Simulation summary

Formula; Space group; Method; Result
Ag₃(PO₄)₂; No. 2; r2SCAN meta-GGA; "elastic constant (C11) 97.1 GPa; elastic constant (C12) 53.0 GPa; elastic constant (C13) 60.0 GPa; elastic constant (C22) 81.9 GPa; elastic constant (C23) 44.7 GPa; elastic constant (C33) 149 GPa"
ZrPt5; Cmmm; r2SCAN meta-GGA; "elastic constant (C11) 324 GPa; elastic constant (C12) 203 GPa; elastic constant (C13) 201 GPa; elastic constant (C22) 325 GPa; elastic constant (C23) 198 GPa; elastic constant (C33) 323 GPa"
Sr3Au5; Cmcm; r2SCAN meta-GGA; "elastic constant (C11) 69.5 GPa; elastic constant (C12) 33.2 GPa; elastic constant (C13) 35.0 GPa; elastic constant (C22) 63.8 GPa; elastic constant (C23) 24.1 GPa; elastic constant (C33) 51.5 GPa"
Hf4RhIr2; R-3m; r2SCAN meta-GGA; "elastic constant (C11) 263 GPa; elastic constant (C12) 140 GPa; elastic constant (C13) 140 GPa; elastic constant (C33) 252 GPa; elastic constant (C44) 67.3 GPa; elastic constant (C14) 8.0 GPa"
Ba8SrB6N12; Pm-3m; r2SCAN meta-GGA; "elastic constant (C11) 125 GPa; elastic constant (C12) 39.4 GPa; elastic constant (C44) 22.0 GPa"
LuVO₄; No. 63; r2SCAN meta-GGA; "elastic constant (C44) 49.2 GPa; elastic constant (C55) 61.0 GPa; elastic constant (C66) 26.5 GPa"
CaScGa₂; No. 123; r2SCAN meta-GGA; "elastic constant (C11) 68.0 GPa; elastic constant (C12) 50.7 GPa; elastic constant (C13) 49.8 GPa; elastic constant (C33) 83.0 GPa; elastic constant (C44) 52.5 GPa; elastic constant (C66) 61.0 GPa"
Y3(BO3)S3; P-1; r2SCAN meta-GGA; "elastic constant (C11) 166 GPa; elastic constant (C12) 62.7 GPa; elastic constant (C13) 74.8 GPa; elastic constant (C22) 178 GPa; elastic constant (C23) 70.4 GPa; elastic constant (C33) 166 GPa"
AgZn2Te3; Cc; r2SCAN+rVV10; "elastic constant (C11) 72.4 GPa; elastic constant (C12) 44.3 GPa; elastic constant (C13) 38.3 GPa; elastic constant (C22) 74.1 GPa; elastic constant (C23) 36.4 GPa; elastic constant (C33) 73.6 GPa"
CoAl₃; No. 62; r2SCAN meta-GGA; "elastic constant (C44) 69.9 GPa; elastic constant (C55) 68.5 GPa; elastic constant (C66) 78.9 GPa"
V₄WRh; No. 12; r2SCAN meta-GGA; "elastic constant (C11) 386 GPa; elastic constant (C12) 169 GPa; elastic constant (C13) 157 GPa; elastic constant (C22) 377 GPa; elastic constant (C23) 168 GPa; elastic constant (C33) 396 GPa"
La₄Ti₉Si₄O₃₀; No. 12; r2SCAN+U; "elastic constant (C11) 173 GPa; elastic constant (C12) 109 GPa; elastic constant (C13) 113 GPa; elastic constant (C22) 302 GPa; elastic constant (C23) 98.9 GPa; elastic constant (C33) 299 GPa"